Computed values

CaPt3P [C2/m], neutral Ca vacancy, 30-atom cell by r2SCAN -> D(E) averaged from about 0.4 eV below to about 0.4 eV above E_F 0.374 states/eV per atom
La8Ir5Ni [I-4, no. 82], neutral iridium vacancy (site 1 of 2), 28-atom cell by HSE06 -> D(E) averaged from about 0.4 eV below to about 0.4 eV above E_F 0.468 states/eV per atom